Computed values

DFT-r2SCAN predicts that an In atom (bonded to 6 O at 2.09 to 2.49 Å) in amorphous InGaZnO4 of low density (5.53 g/cm³) (defect-free, quenched sample 1) (remark: such values missed their lab check, which had only other elements; a learned potential made the glass) has a QCC C_Q for In-115 of -240 MHz and an asymmetry parameter η of the electric field gradient tensor of 0.78.
r2SCAN on r2SCAN+rVV10 geometries predicts that a surface O atom (bonded to H and Si, and to Hf of the adsorbate; level with the adsorbate-free surface's top heavy atom) beside reacted Hf(OEt)4 (turned into C8H21HfO4 (with H from the slab, on O)) on α-cristobalite SiO$_2$(101) slab with single (Q3) silanols at a coverage of 4.9 nm⁻² (adsorption density 0.61 nm⁻²) (remark: other products may be lower) has a ground-state partial charge on O from Bader analysis of -1.45 e and a final-state Bader charge of O, including the core-hole charge of -0.86 e.